Calculated properties

Hf3Ti2N5 in C2/m, +1.5% (100) biaxial strain by PET-OMAD-S (machine-learned potential) → energy relative to the unstrained cell 6.926 meV/atom, mean in-plane stress, positive in tension 6.719 GPa
SiC2 in P-3m1, +1% biaxial strain in the (0001) plane, other dimensions held by optB86b-vdW → energy relative to the unstrained cell 3.246 meV/atom, mean in-plane stress, positive in tension 5.522 GPa